Simulation summary

compound  case  functional  remark  result
non-crystalline InGaZnO4  In atom (neighbours O at 2.12, 2.14, 2.19, 2.20, 2.22 and 2.33 Å; nearest metal In at 3.16 Å; 4.0 Å from the defect) at an O vacancy (charge +1; the missing O was bonded to 2 Ga and 1 Zn; nearest metals Ga at 1.8 Å, Ga at 1.8 Å, Zn at 2.4 Å, Ga at 3.9 Å and In at 3.9 Å)  LAK on r2SCAN geometries  not checked against measurements; a learned potential made the glass; the isotropic part lacks core polarization; this form is never the stable one in HSE06  ¹¹⁵In Fermi contact hyperfine coupling -16.9 MHz; smallest-magnitude principal value of the ¹¹⁵In hyperfine tensor -16.0 MHz; principal ¹¹⁵In hyperfine coupling constant of intermediate magnitude -17.2 MHz; principal ¹¹⁵In hyperfine coupling constant of greatest magnitude -17.5 MHz
amorphous indium gallium zinc oxide with an atomic ratio of In:Ga:Zn = 4:1:1  metal with the most spin at an O vacancy holding one H (charge 0; with one electron trapped on metals)  DFT (r2SCAN)  not checked against measurements; a learned potential made the glass; this method's Ga and In couplings were 30 to 70% too small in two measured radicals; the isotropic part lacks core polarization; such forms are almost never the stable ones; some sites may ionize in a larger cell; some sites aren't minima in HSE06  isotropic ¹¹⁵In hyperfine coupling (mean over 4 sites where that is In) 2824 MHz; minimum ¹¹⁵In a_iso across the 4 sites where that metal is indium 1502 MHz; isotropic part of the ¹¹⁵In hyperfine tensor (highest across 4 sites where the atom concerned is In) 4590 MHz; scatter (1σ) of the isotropic ¹¹⁵In hyperfine coupling (over 4 sites where that is In) 1463 MHz
amorphous indium gallium zinc oxide with an atomic ratio of In:Ga:Zn = 1:2:1  In atom (neighbours O at 2.08, 2.15, 2.19, 2.23, 2.30 and 2.32 Å; nearest metal Ga at 3.17 Å; 4.19 Å from the defect) at an O vacancy (charge +1; the missing O was bonded to 1 In and 2 Zn; nearest metals Zn at 1.8 Å, In at 1.8 Å, Zn at 1.9 Å, Ga at 3.5 Å and Ga at 3.7 Å)  HSE06 on r2SCAN geometries  not checked against measurements; a learned potential made the glass; this method's Ga and In couplings were 30 to 70% too small in two measured radicals; the isotropic part lacks core polarization; this form is never the stable one in HSE06  ¹¹⁵In Fermi contact hyperfine coupling 138 MHz; smallest-magnitude principal value of the ¹¹⁵In hyperfine tensor 134 MHz; principal ¹¹⁵In hyperfine coupling constant of intermediate magnitude 134 MHz; principal ¹¹⁵In hyperfine coupling constant of greatest magnitude 146 MHz
In-Ga-O in the amorphous phase (In:Ga at. ratio 1:1)  In atom (neighbours O at 2.08, 2.09, 2.21, 2.22, 2.23 and 2.34 Å; nearest metal In at 3.14 Å; 4.95 Å from the defect) at an O vacancy (charge +1; the missing O was bonded to 3 Ga; nearest metals Ga at 1.9 Å, Ga at 2.1 Å, Ga at 2.3 Å, Ga at 3.3 Å and In at 3.4 Å)  LAK on r2SCAN geometries  not checked against measurements; a learned potential made the glass; the structure isn't a minimum in HSE06; it may ionize in a larger cell; the isotropic part lacks core polarization; this form is never the stable one in HSE06  ¹¹⁵In Fermi contact hyperfine coupling 99.0 MHz; smallest-magnitude principal value of the ¹¹⁵In hyperfine tensor 95.0 MHz; principal ¹¹⁵In hyperfine coupling constant of intermediate magnitude 95.0 MHz; principal ¹¹⁵In hyperfine coupling constant of greatest magnitude 106 MHz
amorphous indium gallium zinc oxide with an atomic ratio of In:Ga:Zn = 3:2:1  In atom (neighbours O at 2.03, 2.11, 2.21 and 2.62 Å; nearest metal Ga at 3.37 Å; 1.85 Å from the defect) with the most spin in its sphere at an O vacancy (charge +1; the missing O was bonded to 2 In and 1 Ga; nearest metals In at 1.8 Å, In at 2.1 Å, Ga at 2.3 Å, In at 3.0 Å and Ga at 3.4 Å)  DFT (r2SCAN)  not checked against measurements; a learned potential made the glass; it may ionize in a larger cell; this method's Ga and In couplings were 30 to 70% too small in two measured radicals; the isotropic part lacks core polarization; this form is never the stable one in HSE06  ¹¹⁵In Fermi contact hyperfine coupling 4391 MHz; smallest-magnitude principal value of the ¹¹⁵In hyperfine tensor 4304 MHz; principal ¹¹⁵In hyperfine coupling constant of intermediate magnitude 4308 MHz; principal ¹¹⁵In hyperfine coupling constant of greatest magnitude 4560 MHz
In-Ga-O in the amorphous phase (In:Ga at. ratio 1:5)  In atom (neighbours O at 2.06, 2.11, 2.15, 2.17 and 2.29 Å; nearest metal Ga at 3.15 Å; 2.58 Å from the defect) at an O vacancy (charge +1; the missing O was bonded to 1 In and 2 Ga; nearest metals Ga at 1.5 Å, Ga at 2.5 Å, In at 2.6 Å, In at 3.4 Å and Ga at 3.6 Å)  HSE06 on r2SCAN geometries  not checked against measurements; a learned potential made the glass; this method's Ga and In couplings were 30 to 70% too small in two measured radicals; the isotropic part lacks core polarization; this form is never the stable one in HSE06  ¹¹⁵In Fermi contact hyperfine coupling 129 MHz; smallest-magnitude principal value of the ¹¹⁵In hyperfine tensor 123 MHz; principal ¹¹⁵In hyperfine coupling constant of intermediate magnitude 124 MHz; principal ¹¹⁵In hyperfine coupling constant of greatest magnitude 139 MHz
In-Zn-O in the amorphous phase (In:Zn at. ratio 2:1)  In atom (neighbours O at 2.08, 2.08, 2.16 and 2.29 Å; H at 1.81 Å; nearest metal In at 2.99 Å; 1.81 Å from the defect) at an O vacancy holding one H (charge 0; as H on metal; the missing O was bonded to 3 In; nearest metals In at 1.7 Å, Zn at 2.4 Å, In at 2.5 Å, Zn at 2.5 Å and Zn at 3.2 Å)  HSE06 on r2SCAN geometries  not checked against measurements; a learned potential made the glass; the structure isn't a minimum in HSE06; it may ionize in a larger cell; this method's Ga and In couplings were 30 to 70% too small in two measured radicals; the isotropic part lacks core polarization; this form is never the stable one in HSE06  ¹¹⁵In Fermi contact hyperfine coupling -133 MHz; smallest-magnitude principal value of the ¹¹⁵In hyperfine tensor -113 MHz; principal ¹¹⁵In hyperfine coupling constant of intermediate magnitude -141 MHz; principal ¹¹⁵In hyperfine coupling constant of greatest magnitude -147 MHz
In-Zn-O in the amorphous phase (In:Zn at. ratio 1:2)  In atom (neighbours O at 2.07, 2.08, 2.11, 2.16 and 2.16 Å; nearest metal Zn at 3.03 Å; 4.54 Å from the defect) at interstitial H (charge 0; as H on metal; nearest metals Zn at 1.7 Å, Zn at 1.8 Å, Zn at 2.9 Å, In at 3.1 Å and Zn at 3.2 Å)  DFT (r2SCAN)  a learned potential made the glass; this method's Ga and In couplings were 30 to 70% too small in two measured radicals; the isotropic part lacks core polarization; this form is never the stable one in HSE06  ¹¹⁵In Fermi contact hyperfine coupling -45.1 MHz; smallest-magnitude principal value of the ¹¹⁵In hyperfine tensor -42.6 MHz; principal ¹¹⁵In hyperfine coupling constant of intermediate magnitude -45.0 MHz; principal ¹¹⁵In hyperfine coupling constant of greatest magnitude -47.7 MHz
amorphous indium gallium zinc oxide with an atomic ratio of In:Ga:Zn = 2:1:2  In atom (neighbours O at 2.07, 2.08, 2.14, 2.27 and 2.29 Å; nearest metal Ga at 3.00 Å; 5.42 Å from the defect) at an O vacancy (charge +1; the missing O was bonded to 2 In, 1 Ga and 1 Zn; nearest metals Ga at 1.8 Å, Zn at 1.9 Å, In at 2.7 Å, In at 2.8 Å and Zn at 3.3 Å)  LAK on r2SCAN geometries  not checked against measurements; a learned potential made the glass; the isotropic part lacks core polarization; this form is never the stable one in HSE06  ¹¹⁵In Fermi contact hyperfine coupling 28.4 MHz; smallest-magnitude principal value of the ¹¹⁵In hyperfine tensor 27.7 MHz; principal ¹¹⁵In hyperfine coupling constant of intermediate magnitude 28.2 MHz; principal ¹¹⁵In hyperfine coupling constant of greatest magnitude 29.2 MHz
amorphous indium gallium zinc oxide with an atomic ratio of In:Ga:Zn = 3:1:2  In atom (neighbours O at 2.05, 2.11, 2.18 and 2.28 Å; nearest metal Zn at 2.91 Å; 2.23 Å from the defect) at an O vacancy (charge +1; the missing O was bonded to 2 In and 1 Ga; nearest metals Ga at 1.7 Å, In at 2.2 Å, In at 2.4 Å, Ga at 3.2 Å and Zn at 3.4 Å)  HSE06 on r2SCAN geometries  not checked against measurements; a learned potential made the glass; it may ionize in a larger cell; this method's Ga and In couplings were 30 to 70% too small in two measured radicals; the isotropic part lacks core polarization; this form is never the stable one in HSE06  ¹¹⁵In Fermi contact hyperfine coupling 937 MHz; smallest-magnitude principal value of the ¹¹⁵In hyperfine tensor 885 MHz; principal ¹¹⁵In hyperfine coupling constant of intermediate magnitude 891 MHz; principal ¹¹⁵In hyperfine coupling constant of greatest magnitude 1034 MHz
amorphous indium gallium zinc oxide with an atomic ratio of In:Ga:Zn = 2:1:1  In atom (neighbours O at 2.12, 2.13, 2.21, 2.25, 2.25 and 2.35 Å; nearest metal Zn at 2.87 Å; 4.93 Å from the defect) at an O vacancy (charge +1; the missing O was bonded to 1 In, 1 Ga and 1 Zn; nearest metals Ga at 1.8 Å, In at 2.3 Å, Zn at 2.6 Å, Ga at 3.4 Å and Zn at 3.5 Å)  LAK on r2SCAN geometries  not checked against measurements; a learned potential made the glass; it may ionize in a larger cell; the isotropic part lacks core polarization; this form is never the stable one in HSE06  ¹¹⁵In Fermi contact hyperfine coupling 101 MHz; smallest-magnitude principal value of the ¹¹⁵In hyperfine tensor 98.0 MHz; principal ¹¹⁵In hyperfine coupling constant of intermediate magnitude 99.0 MHz; principal ¹¹⁵In hyperfine coupling constant of greatest magnitude 107 MHz
amorphous In-Zn oxide (In:Zn = 1:1)  In atom (neighbours O at 2.08, 2.14, 2.15, 2.17 and 2.24 Å; nearest metal In at 3.16 Å; 2.18 Å from the defect) at an O vacancy (charge +1; the missing O was bonded to 4 In; nearest metals In at 1.9 Å, In at 2.2 Å, In at 2.7 Å, In at 2.7 Å and Zn at 3.1 Å)  DFT (r2SCAN)  not checked against measurements; a learned potential made the glass; it may ionize in a larger cell; this method's Ga and In couplings were 30 to 70% too small in two measured radicals; the isotropic part lacks core polarization; this form is never the stable one in HSE06  ¹¹⁵In Fermi contact hyperfine coupling 427 MHz; smallest-magnitude principal value of the ¹¹⁵In hyperfine tensor 412 MHz; principal ¹¹⁵In hyperfine coupling constant of intermediate magnitude 414 MHz; principal ¹¹⁵In hyperfine coupling constant of greatest magnitude 456 MHz
amorphous indium gallium zinc oxide with an atomic ratio of In:Ga:Zn = 1:3:6  In atom (neighbours O at 2.03, 2.06, 2.09 and 2.14 Å; nearest metal Zn at 3.19 Å; 5.13 Å from the defect) at an O vacancy (charge +1; the missing O was bonded to 4 Zn; nearest metals Zn at 1.9 Å, Zn at 2.0 Å, Zn at 2.3 Å, Zn at 2.5 Å and Zn at 2.6 Å)  LAK on r2SCAN geometries  not checked against measurements; a learned potential made the glass; it may ionize in a larger cell; the isotropic part lacks core polarization; this form is never the stable one in HSE06  ¹¹⁵In Fermi contact hyperfine coupling 147 MHz; smallest-magnitude principal value of the ¹¹⁵In hyperfine tensor 146 MHz; principal ¹¹⁵In hyperfine coupling constant of intermediate magnitude 147 MHz; principal ¹¹⁵In hyperfine coupling constant of greatest magnitude 149 MHz
amorphous indium gallium zinc oxide with an atomic ratio of In:Ga:Zn = 3:1:1  In atom (neighbours O at 2.01, 2.04, 2.06 and 2.16 Å; nearest metal Ga at 3.13 Å; 2.31 Å from the defect) at an O vacancy (charge +1; the missing O was bonded to 2 In and 1 Ga; nearest metals In at 1.7 Å, Ga at 2.0 Å, In at 2.3 Å, In at 3.0 Å and In at 3.4 Å)  LAK on r2SCAN geometries  not checked against measurements; a learned potential made the glass; it may ionize in a larger cell; the isotropic part lacks core polarization; this form is never the stable one in HSE06  ¹¹⁵In Fermi contact hyperfine coupling 153 MHz; smallest-magnitude principal value of the ¹¹⁵In hyperfine tensor 141 MHz; principal ¹¹⁵In hyperfine coupling constant of intermediate magnitude 143 MHz; principal ¹¹⁵In hyperfine coupling constant of greatest magnitude 176 MHz
amorphous indium gallium zinc oxide with an atomic ratio of In:Ga:Zn = 4:2:3  In atom (neighbours O at 2.10, 2.12, 2.19, 2.22 and 2.26 Å; H at 2.01 Å; nearest metal Zn at 3.03 Å; 2.01 Å from the defect) at interstitial H (charge 0; as H on metal; nearest metals In at 2.0 Å, In at 2.2 Å, Ga at 2.3 Å, In at 2.5 Å and In at 3.3 Å)  HSE06 on r2SCAN geometries  a learned potential made the glass; this method's Ga and In couplings were 30 to 70% too small in two measured radicals; the isotropic part lacks core polarization; this form is never the stable one in HSE06  ¹¹⁵In Fermi contact hyperfine coupling -23.6 MHz; smallest-magnitude principal value of the ¹¹⁵In hyperfine tensor 36.2 MHz; principal ¹¹⁵In hyperfine coupling constant of intermediate magnitude -52.8 MHz; principal ¹¹⁵In hyperfine coupling constant of greatest magnitude -54.3 MHz
amorphous indium gallium zinc oxide with an atomic ratio of In:Ga:Zn = 2:3:1  In atom (neighbours O at 2.10, 2.12, 2.19, 2.23, 2.26 and 2.38 Å; nearest metal Ga at 2.98 Å; 4.91 Å from the defect) at an O vacancy (charge +1; the missing O was bonded to 2 Ga and 1 Zn; nearest metals Ga at 1.8 Å, Zn at 2.0 Å, In at 2.5 Å, Ga at 3.0 Å and Zn at 3.2 Å)  HSE06 on r2SCAN geometries  not checked against measurements; a learned potential made the glass; it may ionize in a larger cell; this method's Ga and In couplings were 30 to 70% too small in two measured radicals; the isotropic part lacks core polarization; this form is never the stable one in HSE06  ¹¹⁵In Fermi contact hyperfine coupling 191 MHz; smallest-magnitude principal value of the ¹¹⁵In hyperfine tensor 188 MHz; principal ¹¹⁵In hyperfine coupling constant of intermediate magnitude 188 MHz; principal ¹¹⁵In hyperfine coupling constant of greatest magnitude 196 MHz
amorphous In-Zn oxide (In:Zn = 1:3)  In atom (neighbours O at 2.08, 2.09, 2.15, 2.16 and 2.33 Å; nearest metal Zn at 3.11 Å; 3.46 Å from the defect) at interstitial H (charge 0; as H on metal; nearest metals Zn at 1.7 Å, Zn at 1.8 Å, Zn at 2.5 Å, Zn at 2.8 Å and Zn at 2.8 Å)  DFT (r2SCAN)  a learned potential made the glass; the structure isn't a minimum in HSE06; this method's Ga and In couplings were 30 to 70% too small in two measured radicals; the isotropic part lacks core polarization; this form is never the stable one in HSE06  ¹¹⁵In Fermi contact hyperfine coupling -34.6 MHz; smallest-magnitude principal value of the ¹¹⁵In hyperfine tensor -34.1 MHz; principal ¹¹⁵In hyperfine coupling constant of intermediate magnitude -34.4 MHz; principal ¹¹⁵In hyperfine coupling constant of greatest magnitude -35.2 MHz
amorphous indium gallium zinc oxide with an atomic ratio of In:Ga:Zn = 2:1:3  In atom (neighbours O at 2.06, 2.06, 2.08, 2.17 and 2.29 Å; nearest metal Zn at 3.28 Å; 4.36 Å from the defect) at an O vacancy (charge +1; the missing O was bonded to 2 In and 2 Zn; nearest metals Zn at 2.0 Å, In at 2.0 Å, In at 2.4 Å, Zn at 2.8 Å and In at 3.4 Å)  LAK on r2SCAN geometries  not checked against measurements; a learned potential made the glass; it may ionize in a larger cell; the isotropic part lacks core polarization; this form is never the stable one in HSE06  ¹¹⁵In Fermi contact hyperfine coupling 62.7 MHz; smallest-magnitude principal value of the ¹¹⁵In hyperfine tensor 61.7 MHz; principal ¹¹⁵In hyperfine coupling constant of intermediate magnitude 62.5 MHz; principal ¹¹⁵In hyperfine coupling constant of greatest magnitude 63.9 MHz
In-Ga-O in the amorphous phase (In:Ga at. ratio 3:1)  In atom (neighbours O at 2.03, 2.09, 2.13 and 2.24 Å; nearest metal In at 2.90 Å; 2.02 Å from the defect) at an O vacancy holding one H (charge 0; as H on metal; the missing O was bonded to 2 In and 1 Ga; nearest metals In at 2.0 Å, In at 2.1 Å, In at 3.4 Å, In at 3.5 Å and In at 3.7 Å)  LAK on r2SCAN geometries  not checked against measurements; a learned potential made the glass; the isotropic part lacks core polarization; this form is never the stable one in HSE06  ¹¹⁵In Fermi contact hyperfine coupling 1433 MHz; smallest-magnitude principal value of the ¹¹⁵In hyperfine tensor 1362 MHz; principal ¹¹⁵In hyperfine coupling constant of intermediate magnitude 1367 MHz; principal ¹¹⁵In hyperfine coupling constant of greatest magnitude 1570 MHz
amorphous indium gallium zinc oxide with an atomic ratio of In:Ga:Zn = 1:3:2  In atom (neighbours O at 2.12, 2.19, 2.26 and 2.39 Å; H at 2.16 Å; nearest metal Ga at 2.95 Å; 2.16 Å from the defect) with the most spin in its sphere at an O vacancy holding one H (charge 0; as H on metal; the missing O was bonded to 1 In, 1 Ga and 1 Zn; nearest metals Zn at 1.9 Å, In at 2.2 Å, Ga at 2.9 Å, Zn at 3.3 Å and Zn at 3.7 Å)  HSE06 on r2SCAN geometries  not checked against measurements; a learned potential made the glass; this method's Ga and In couplings were 30 to 70% too small in two measured radicals; the isotropic part lacks core polarization; this form is never the stable one in HSE06  ¹¹⁵In Fermi contact hyperfine coupling 2916 MHz; smallest-magnitude principal value of the ¹¹⁵In hyperfine tensor 2834 MHz; principal ¹¹⁵In hyperfine coupling constant of intermediate magnitude 2835 MHz; principal ¹¹⁵In hyperfine coupling constant of greatest magnitude 3079 MHz
In-Ga-O in the amorphous phase (In:Ga at. ratio 1:2)  In atom (neighbours O at 2.07, 2.09, 2.11, 2.18 and 2.44 Å; nearest metal Ga at 3.12 Å; 2.35 Å from the defect) at an O vacancy (charge +1; the missing O was bonded to 2 In and 1 Ga; nearest metals Ga at 1.7 Å, In at 2.0 Å, In at 2.3 Å, Ga at 3.4 Å and Ga at 3.4 Å)  LAK on r2SCAN geometries  not checked against measurements; a learned potential made the glass; the isotropic part lacks core polarization; this form is never the stable one in HSE06  ¹¹⁵In Fermi contact hyperfine coupling 62.0 MHz; smallest-magnitude principal value of the ¹¹⁵In hyperfine tensor 57.0 MHz; principal ¹¹⁵In hyperfine coupling constant of intermediate magnitude 59.0 MHz; principal ¹¹⁵In hyperfine coupling constant of greatest magnitude 70.0 MHz
amorphous indium gallium zinc oxide with an atomic ratio of In:Ga:Zn = 1:4:1  In atom (neighbours O at 2.03, 2.16 and 2.25 Å; nearest metal Ga at 2.83 Å; 2.94 Å from the defect) with the most spin in its sphere at an O vacancy holding one H (charge 0; as H on metal; the missing O was bonded to 3 Ga; nearest metals Ga at 1.8 Å, Ga at 2.0 Å, Ga at 2.3 Å, In at 2.9 Å and Zn at 3.1 Å)  DFT (r2SCAN)  not checked against measurements; a learned potential made the glass; the structure isn't a minimum in HSE06; this method's Ga and In couplings were 30 to 70% too small in two measured radicals; the isotropic part lacks core polarization; this form is never the stable one in HSE06  ¹¹⁵In Fermi contact hyperfine coupling 5017 MHz; smallest-magnitude principal value of the ¹¹⁵In hyperfine tensor 4935 MHz; principal ¹¹⁵In hyperfine coupling constant of intermediate magnitude 4939 MHz; principal ¹¹⁵In hyperfine coupling constant of greatest magnitude 5176 MHz
amorphous In-Ga-Zn oxide (In:Ga:Zn = 1:1:2)  In atom (neighbours O at 2.08, 2.09, 2.14, 2.22 and 2.23 Å; nearest metal Zn at 3.04 Å; 4.62 Å from the defect) at an O vacancy holding two H (charge +1; as H2; the missing O was bonded to 2 In and 2 Zn; nearest metals In at 2.1 Å, Zn at 2.3 Å, In at 2.6 Å, Zn at 3.0 Å and Ga at 3.4 Å)  HSE06 on r2SCAN geometries  not checked against measurements; a learned potential made the glass; it may ionize in a larger cell; this method's Ga and In couplings were 30 to 70% too small in two measured radicals; the isotropic part lacks core polarization; this form is never the stable one in HSE06  ¹¹⁵In Fermi contact hyperfine coupling 94.0 MHz; smallest-magnitude principal value of the ¹¹⁵In hyperfine tensor 93.0 MHz; principal ¹¹⁵In hyperfine coupling constant of intermediate magnitude 93.0 MHz; principal ¹¹⁵In hyperfine coupling constant of greatest magnitude 95.0 MHz
amorphous In-Zn oxide (In:Zn = 5:1)  In atom (neighbours O at 2.08, 2.11, 2.12, 2.22 and 2.24 Å; nearest metal In at 3.27 Å; 4.89 Å from the defect) at an O vacancy (charge +1; the missing O was bonded to 3 In and 1 Zn; nearest metals In at 1.7 Å, Zn at 2.4 Å, In at 2.7 Å, In at 2.9 Å and In at 2.9 Å)  DFT (r2SCAN)  not checked against measurements; a learned potential made the glass; it may ionize in a larger cell; this method's Ga and In couplings were 30 to 70% too small in two measured radicals; the isotropic part lacks core polarization; this form is never the stable one in HSE06  ¹¹⁵In Fermi contact hyperfine coupling 211 MHz; smallest-magnitude principal value of the ¹¹⁵In hyperfine tensor 208 MHz; principal ¹¹⁵In hyperfine coupling constant of intermediate magnitude 208 MHz; principal ¹¹⁵In hyperfine coupling constant of greatest magnitude 217 MHz